Simulation summary

We ran HSEsol on Nb2O3(CO3)2 [C2/m] and found that its calculated minimum direct band gap is 4.30 eV, its calculated band gap with SOC is 3.72 eV, its crystallographic density D_x is 3.35 g cm⁻³ and its ΔE vs. competing phases is -24 meV atom⁻¹.

When silver(I) disulfate [C2/c, No. 15] is calculated with r2SCAN+rVV10, the calculated minimum direct band gap is 3.22 eV.

We ran HSE06 on BLiSe2 [I-42d, No. 122] and found that its calculated minimum direct band gap is 2.76 eV and its calculated band gap with SOC is 2.72 eV.

When yttrium selenide fluoride [Cmcm, No. 63] is calculated with HSE06, the calculated minimum direct band gap is 3.83 eV, the calculated band gap with SOC is 3.37 eV, the crystallographic density D_x is 4.69 g cm⁻³ and the ΔE vs. competing phases is 10 meV atom⁻¹.

We ran HSE06 on rubidium yttrium indium selenide (RbY2InSe4) [R-3m, No. 166] and found that its calculated minimum direct band gap is 2.71 eV.

We ran HSE06 on barium lead selenide (BaPbSe2) [Fd-3m, No. 227] and found that its calculated minimum direct band gap is 2.64 eV.

When As4Be2GeSi [P21, No. 4] is calculated with HSE06, the calculated minimum direct band gap is 1.60 eV.

When lithium strontium boride (Li2SrB13) [Cmmm, No. 65] is calculated with HSE06, the calculated minimum direct band gap is 0.87 eV and the calculated band gap with SOC is 0.87 eV.